PBE+D3 predicts that a neutral phosphorus monovacancy in cristobalite-type BPO₄ (supercell of 48 atoms) has a total spin moment per cell of 5 μ_B and a maximum atom-resolved spin moment of 1.177 μ_B.
PBEsol gives a neutral hydrogen interstitial defect in AlB2-type MnB₂ (space group #191) (supercell of 24 atoms) a density of states within about 0.4 eV of the Fermi energy of 0.349 states/eV per atom, a spin polarisation of the electronic states near the Fermi level of 5.74 %, a total spin moment per cell of 0.154 μ_B and a maximum atom-resolved spin moment of 2.157 μ_B.